When a C-for-O substitution (C_{O}) in HfO2 (hafnia) [Pca21] (O site, CN = 4 (Hf), d_avg = 2.18 Å, M = 0 μB (q = +6), 1 μB (q = +5), metastable at q = +5) is calculated with DD-r²SCAN (remark: it has rearranged away from the named sites; one charge is never the lowest (negative U); an unsure charge correction; a lower structure may be missing), the mass-weighted atomic displacement between the relaxed +6 and +5 charge states is 3.04 amu^½ Å and the maximum atomic displacement between charge states +6 and +5 is 0.29 Å.